{"formula": "interstitial O in amorphous In-Ga-Zn oxide (In:Ga:Zn = 1:1:2)", "case": "charge -1, with O bonded to Ga at 1.90 Å, Zn at 2.07 Å, Ga at 2.14 Å, In at 2.48 Å", "xc": "r²SCAN", "remark": "a learned potential made the glass; a lower form of another sort isn't counted", "AIM charge q(O) of that atom [e]": -1.10}
{"formula": "interstitial O in amorphous In-Ga-Zn-O with an In:Ga:Zn atomic ratio of 3:2:1", "case": "in the -1 charge state, O bonding to Ga, Ga and In at 1.97, 2.11 and 2.15 Å, respectively", "xc": "r²SCAN", "remark": "a learned potential made the glass", "AIM charge q(O) of that atom [e]": -1.13}
{"formula": "O_i in a-In-Zn-O (In:Zn = 1:1)", "case": "charge -1, with O bonded to Zn at 2.00 Å, In at 2.16 Å, Zn at 2.20 Å, In at 2.22 Å", "xc": "r²SCAN", "remark": "a learned potential made the glass", "AIM charge q(O) of that atom [e]": -1.08}
{"formula": "interstitial O in amorphous In-Ga-Zn oxide (In:Ga:Zn = 1:3:6)", "case": "charge -1, with O bonded to Ga at 1.89 Å, Ga at 1.95 Å, Zn at 1.95 Å, Zn at 2.37 Å", "xc": "r²SCAN", "remark": "a learned potential made the glass", "AIM charge q(O) of that atom [e]": -1.32}